Computed values

Task: estimate the HSE06 result for a Mn substitutional on Al in AlN (charge +1, spin 3/2, about Cs symmetry, nucleus: Al with 4 N at 1.87 to 1.89 Å, 3.16 Å from the atom with the most spin, mean of 2 alike) (remark: the isotropic part lacks core polarization).
Answer: isotropic ²⁷Al hyperfine coupling a 6.26 MHz and axial ²⁷Al hyperfine coupling b (A∥ = a + 2b) 0.82 MHz